[r2SCAN+rVV10 with HSE06 band edges] Ge(111)/YCuS₂(001) interface: valence offset (film less substrate) = 1.70 eV, conduction offset (film less substrate) = -0.282 eV
[r2SCAN+rVV10 with HSE06 band edges] FeAs₂(101)/MgAl₂O₄(100) interface: valence offset (film less substrate) = 3.67 eV, conduction offset (film less substrate) = -2.28 eV
[r2SCAN+rVV10 with HSE06 band edges] InGaAs₂(100) [zincblende (110)]/Ga₄GeO₈(001) interface: valence offset (film less substrate) = 3.39 eV, conduction offset (film less substrate) = -0.295 eV
[r2SCAN+rVV10 with HSE06 band edges] ScNiSb(110)/KBiS₂(101̄4) interface: valence offset (film less substrate) = 2.04 eV, conduction offset (film less substrate) = 0.710 eV
[r2SCAN+rVV10 with HSE06 band edges] Rb₂PtC₂(101̄0)/Sb₂TeSe₂(0001) interface: valence offset (film less substrate) = 0.950 eV, conduction offset (film less substrate) = 1.93 eV
[r2SCAN+rVV10 with HSE06 band edges] GeSe(100)/TiS₃(001) interface: valence offset (film less substrate) = 0.611 eV, conduction offset (film less substrate) = 0.857 eV
[r2SCAN+rVV10 with HSE06 band edges] LaScO₃(100)/KZnF₃(110) interface: valence offset (film less substrate) = 1.60 eV, conduction offset (film less substrate) = 1.07 eV
[r2SCAN+rVV10 with HSE06 band edges] c-BN(110)/TiO₂(101) [I4₁/amd] interface: valence offset (film less substrate) = 1.80 eV, conduction offset (film less substrate) = 4.00 eV
[r2SCAN+rVV10 with HSE06 band edges] GdInO₃(101̄0)/Ca₂AsI(101̄4) interface (remark: 4f levels left out): valence offset (film less substrate) = -3.07 eV, conduction offset (film less substrate) = -1.64 eV
[r2SCAN+rVV10 with HSE06 band edges] I41/a SrMoO4(001) on I41/a SrWO4(001): valence offset (film less substrate) = 0.0580 eV, conduction offset (film less substrate) = -0.709 eV
[r2SCAN+rVV10 with HSE06 band edges] SrF₂(110)/SrTiO₃(110) interface, fit 3: valence offset (film less substrate) = -3.39 eV, conduction offset (film less substrate) = 2.34 eV
[r2SCAN+rVV10 with HSE06 band edges] orthorhombic SrZrO₃(001)/LaYO₃(100) interface: valence offset (film less substrate) = -0.504 eV, conduction offset (film less substrate) = -1.56 eV
[r2SCAN+rVV10 with HSE06 band edges] LuNbO₄(010)/CsCuO(100) interface: valence offset (film less substrate) = -3.17 eV, conduction offset (film less substrate) = -0.157 eV
[r2SCAN+rVV10 with HSE06 band edges] I4/mmm Ba2PbO4(001) on Pm-3m BaSnO3(110), fit 2: valence offset (film less substrate) = 1.51 eV, conduction offset (film less substrate) = 1.33 eV
[r2SCAN+rVV10 with HSE06 band edges] c-BN(111)A/rhombohedral Ga₂O₃(0001) interface, fit 2: valence offset (film less substrate) = 2.86 eV, conduction offset (film less substrate) = 4.02 eV
[r2SCAN+rVV10 with HSE06 band edges] TmNiSb(110)/ZrCoBi(110) interface (remark: 4f levels left out): valence offset (film less substrate) = 0.526 eV, conduction offset (film less substrate) = -0.387 eV
[r2SCAN+rVV10 with HSE06 band edges] Ba₃MgNb₂O₉(011̄1)/SrTiO₃(100) interface: valence offset (film less substrate) = -0.418 eV, conduction offset (film less substrate) = 0.505 eV
[r2SCAN+rVV10 with HSE06 band edges] cubic La₂O₃(110)/BP(110) interface: valence offset (film less substrate) = -1.09 eV, conduction offset (film less substrate) = 1.87 eV
[r2SCAN+rVV10 with HSE06 band edges] F-43m GaN(111)A on Fd-3m Si(111), fit 3: valence offset (film less substrate) = -1.15 eV, conduction offset (film less substrate) = 0.735 eV; vs observed: the interface of GaN with Si: valence band offset 1.8 eV (in size), conduction band offset 0.5 eV (in size)
[r2SCAN+rVV10 with HSE06 band edges] SrCaSi(001)/KNdS₂(101̄1) interface, fit 2 (remark: 4f levels left out): valence offset (film less substrate) = 2.44 eV, conduction offset (film less substrate) = 0.213 eV
[r2SCAN+rVV10 with HSE06 band edges] cubic C(110)/tetragonal ZrO₂(101) interface, fit 2: valence offset (film less substrate) = 1.83 eV, conduction offset (film less substrate) = 1.45 eV
[r2SCAN+rVV10 with HSE06 band edges] PbSe(100)/ZnTe(100) interface, fit 2: valence offset (film less substrate) = -0.00166 eV, conduction offset (film less substrate) = -1.72 eV
[r2SCAN+rVV10 with HSE06 band edges] Fm-3m NaCl(100) on R-3m Al4C3(0001): valence offset (film less substrate) = -3.29 eV, conduction offset (film less substrate) = 1.25 eV
[r2SCAN+rVV10 with HSE06 band edges] MgF₂(110)/InGaO₃(0001) interface: valence offset (film less substrate) = -2.16 eV, conduction offset (film less substrate) = 4.18 eV